DFT results

Task: estimate the PBE result for a sheet of BiSbTe2Se (remark: doubtful).
Answer: electron affinity 4.87 eV